{"formula": "clean (111) surface of copper", "case": "C atom (in C2H6Si; bonded to 3 H and Si; one of 2 alike) of the adsorbed product of the step SiMe3* → SiMe2* + Me* (earlier: SiMe3(NMe2) dissociates at its bond to NMe2), coverage 1.14 per nm²", "xc": "r2SCAN ΔSCF on r2SCAN+rVV10 geometries", "remark": "not checked against measurements; the product may have lower forms", "C 1s core-level shift vs. C bound to 3 H and Si in gas-phase DMATMS after adding the work function of the adsorbate-free surface [eV]": -0.94, "initial-state term of the carbon 1s core-level shift (CLS) after adding the adsorbate-free surface's work function, taking carbon bonded to 3 H and Si in an isolated (CH₃)₃SiN(CH₃)₂ molecule as zero [eV]": 1.40, "C 1s final-state shift relative to C bonded to 3 H and Si in gas-phase DMATMS (vacuum-referenced by adding the adsorbate-free surface's work function) [eV]": -2.34}
{"formula": "amorphous SiO2 with 4.1 Si-CH3 per nm²", "case": "C atom (in C2H4O2; bonded to 2 O and C, and to C of the surface) of reacted acetic acid (turned into C3H7O2 (with CH3 from the slab, on Si)), coverage 0.69 per nm²", "xc": "r2SCAN ΔSCF on r2SCAN+rVV10 geometries", "remark": "not checked against measurements; one small patch, and a learned potential made the glass; other products may be lower", "C 1s XPS chemical shift referenced to the C atom bonded to C and 2 O in the free AcOH molecule [eV]": -2.44, "initial-state C 1s CLS vs. C with 2 O and one C as nearest neighbors in AcOH vapor [eV]": -0.82, "relaxation contribution to the C 1s chemical shift, referenced to carbon bonded to 2 O and one C in the free AcOH molecule [eV]": -1.62}
{"formula": "(100)-oriented Si₀.₅Ge₀.₅ in the 2×1 dimer reconstruction with one chemisorbed H at every dimer atom", "case": "C atom (bonded to H, C and N; one of 2 alike) of intact adsorbed 1,3-dimethylimidazol-2-ylidene, coverage 0.82 per nm²", "xc": "PBEsol ΔSCF on r2SCAN+rVV10 geometries", "remark": "not checked against measurements; one random arrangement of the alloy; at best metastable, as a reacted form is lower; a bond of the surface opens; less sure, as electrons probably drifted into a level that the hole pulls down", "core-level C 1s binding-energy shift (relative to C bonded to H, C and N in gaseous IMe) [eV]": 0.64}
{"formula": "OH-terminated m-HfO₂(1̄11) (terminal OH: 2.3 nm⁻², bridging OH: 2.3 nm⁻²)", "case": "C atom (in C9H17HfN2O3; bonded to 3 H and N; one of 3 alike) of the adsorbed product of the step O-Hf(C5H5)(NMe2)2* + O3 → O-Hf(C5H5)(NMe2)(NMeCH2-OOOH)* (earlier: HfCp(NMe2)3 binds at O-H and loses NMe2 as HNMe2), coverage 0.76 per nm²", "xc": "r2SCAN ΔSCF on r2SCAN+rVV10 geometries", "remark": "not checked against measurements; the product may have lower forms", "C 1s CLS (reference: C bonded to 3 H and 1 N in CpHf(NMe2)3 gas) [eV]": -0.51, "initial-state component of the C 1s chemical shift with respect to C with one N and 3 H neighbours in cyclopentadienyl tris(dimethylamino)hafnium vapour [eV]": 0.60, "C 1s binding energy shift due to final-state effects (reference: C attached to 3 H and one N in an isolated CpHf(NMe2)3 molecule) [eV]": -1.11}
{"formula": "Ru(0001) with 1 ML of H in fcc sites", "case": "C atom (bonded to O, and to Ru of the surface) of intact adsorbed CO, coverage 0.99 per nm²", "xc": "RPBE ΔSCF on r2SCAN+rVV10 geometries", "remark": "not checked against measurements", "chemical shift of the carbon 1s binding energy relative to carbon bonded to oxygen in CO vapour, corrected by adding the work function of the adsorbate-free surface [eV]": -5.39}
{"formula": "bare, unpassivated (1̄11) surface of the monoclinic polymorph of ZrO₂", "case": "C atom (in C9H24HfN3; bonded to 2 H, N and C; one of 3 alike) of the adsorbed product of the step Hf(NEtMe)4 → Hf(NEtMe)3* + NEtMe*, coverage 0.75 per nm²", "xc": "r2SCAN ΔSCF on r2SCAN+rVV10 geometries", "remark": "not checked against measurements; the product may have lower forms", "ΔBE(C 1s) vs. gas-phase TEMAHf (reference C bonded to 2 H, N and C) [eV]": -0.09, "initial-state part of the C 1s shift (relative to C bonded to 2 H, N and C in gaseous Hf(NEtMe)4) [eV]": 1.04, "final-state (screening) part of the C 1s shift (relative to C bonded to 2 H, N and C in gaseous Hf(NEtMe)4) [eV]": -1.13}
{"formula": "clean surface of InGaZnO₄ in the amorphous phase", "case": "C atom (bonded to 2 C and 2 Co) of intact adsorbed dicobalt hexacarbonyl tert-butylacetylene, coverage 0.86 per nm²", "xc": "r2SCAN ΔSCF on r2SCAN+rVV10 geometries", "remark": "not checked against measurements; one small patch, and a learned potential made the glass", "core-level C 1s binding-energy shift (relative to C bonded to 2 C and 2 Co in gaseous CCTBA) [eV]": -0.07, "initial-state part of the C 1s shift (relative to C bonded to 2 C and 2 Co in gaseous CCTBA) [eV]": 0.78, "final-state (screening) part of the C 1s shift (relative to C bonded to 2 C and 2 Co in gaseous CCTBA) [eV]": -0.85}
{"formula": "bare TiN(100)", "case": "C atom (in C9H24HfN3; bonded to 3 H and N; one of 3 alike) of the adsorbed product of the step Hf(NEtMe)4 → Hf(NEtMe)3* + NEtMe*, coverage 0.86 per nm²", "xc": "PBEsol ΔSCF on r2SCAN+rVV10 geometries", "remark": "not checked against measurements; the product may have lower forms; the hole is probably overscreened in this small cell", "core-level C 1s binding-energy shift (relative to C bonded to 3 H and N in gaseous Hf(NEtMe)4, after adding the adsorbate-free surface's work function) [eV]": -1.29}
{"formula": "bare α-Al2O3(0001)", "case": "C atom (bonded to 2 H, C and Ga, and to Al of the surface) of intact adsorbed GaEt3, coverage 0.73 per nm²", "xc": "HSE06 ΔSCF on r2SCAN+rVV10 geometries", "remark": "not checked against measurements; at best metastable, as a reacted form is lower", "core-level C 1s binding-energy shift (relative to C bonded to 2 H, C and Ga in gaseous GaEt3) [eV]": -0.14}
{"formula": "clean (111) surface of iridium", "case": "C atom (in CH3; bonded to 3 H, and to Ir of the surface) of reacted AlHMe2 (split into CH3Al (on Ir), H (on Ir) and CH3 (on Ir)), coverage 0.98 per nm²", "xc": "r2SCAN ΔSCF on r2SCAN+rVV10 geometries", "remark": "not checked against measurements; other products may be lower", "core-level C 1s binding-energy shift (relative to C bonded to 3 H and Al in gaseous AlHMe2, after adding the adsorbate-free surface's work function) [eV]": -1.41, "initial-state part of the C 1s shift (relative to C bonded to 3 H and Al in gaseous AlHMe2, after adding the adsorbate-free surface's work function) [eV]": 1.69, "final-state (screening) part of the C 1s shift (relative to C bonded to 3 H and Al in gaseous AlHMe2, after adding the adsorbate-free surface's work function) [eV]": -3.10}
{"formula": "clean MgO(100)", "case": "C atom (bonded to 3 H and C; one of 2 alike) of intact adsorbed acetylacetone (enol), coverage 0.71 per nm²", "xc": "r2SCAN ΔSCF on r2SCAN+rVV10 geometries", "remark": "not checked against measurements; at best metastable, as a reacted form is lower", "E_B(C 1s) − E_B(C 1s of C bonded to 3 H and C in gaseous Hacac, 1.50 Å from its heavy neighbor) [eV]": -0.42, "initial-state part of the C 1s shift (relative to C bonded to 3 H and C in gaseous Hacac, 1.50 Å from its heavy neighbour) [eV]": 0.52, "final-state (screening) part of the C 1s shift (relative to C bonded to 3 H and C in gaseous Hacac, 1.50 Å from its heavy neighbour) [eV]": -0.94}
{"formula": "bare RuAl(110)", "case": "C atom (bonded to 2 H and C, and to 2 Ru of the surface) of intact adsorbed C2H4, coverage 1.00 per nm²", "xc": "PBEsol ΔSCF on r2SCAN+rVV10 geometries", "remark": "not checked against measurements", "E_B(C 1s) + Φ(adsorbate-free surface) − E_B(C 1s, C bonded to 2 H and C in C₂H₄ gas) [eV]": -1.55}
{"formula": "H-terminated Si(100)-(2×1) (one H per dimer atom)", "case": "C atom (in C3H6O2; bonded to 2 O and C, and to Si of the surface) of reacted EtCOOH (inserted into a surface Si-Si bond), coverage 0.85 per nm²", "xc": "PBEsol ΔSCF on r2SCAN+rVV10 geometries", "remark": "not checked against measurements; other products may be lower", "core-level C 1s binding-energy shift (relative to C bonded to 2 O and C in gaseous EtCOOH) [eV]": -3.02}
{"formula": "β-Si₃N₄(0001) surface with 6.0 NH₂ and 6.0 NH groups per nm²", "case": "C atom (in C8H11O2Si; bonded to H and 2 C; one of 5 alike) of the adsorbed product of the step N-H* + SiPh(OMe)3 → N-SiPh(OMe)2* + MeOH, coverage 0.67 per nm²", "xc": "HSE06 ΔSCF on r2SCAN+rVV10 geometries", "remark": "not checked against measurements; the product may have lower forms", "core-level C 1s binding-energy shift (relative to C bonded to H and 2 C in gaseous SiPh(OMe)3, 1.39 and 1.40 Å from its heavy neighbours) [eV]": -1.07}
{"formula": "clean (111) surface of rhodium", "case": "C atom (bonded to 2 H and C, and to Rh of the surface; one of 2 alike) of intact adsorbed C2H4, coverage 1.01 per nm²", "xc": "RPBE ΔSCF on r2SCAN+rVV10 geometries", "remark": "not checked against measurements", "E_B(C 1s) + Φ(adsorbate-free surface) − E_B(C 1s, C bonded to 2 H and C in C₂H₄ gas) [eV]": -2.04}
{"formula": "SiO2 on diamond(111)", "case": "C atom (bonded to 1 H at 1.08 Å and 3 C at 1.52 to 1.53 Å; 0.8 Å into the diamond from the interface) in a stack", "xc": "PBEsol ΔSCF on HSE06 geometries", "remark": "atoms' shifts narrowly missed their lab check; one small model of the interface", "core-level C 1s binding-energy shift (relative to the mean line inside the diamond) [eV]": -0.60, "initial-state part of the C 1s shift (relative to the mean line inside the diamond) [eV]": -0.97, "final-state (screening) part of the C 1s shift (relative to the mean line inside the diamond) [eV]": 0.37}